Simulation summary

Sc/Ta co-substituted Hf0.5Zr0.5O2 (monoclinic, P21/c) with cation fractions of 12.5% and 12.5%, respectively, stress-free, one quasi-random Hf12Zr12Sc4Ta4O64 cell / r2SCAN+rVV10 (remark: not checked against measurements) / polycrystalline bulk modulus in the Hill approximation: 177 GPa / G_VRH: 97 GPa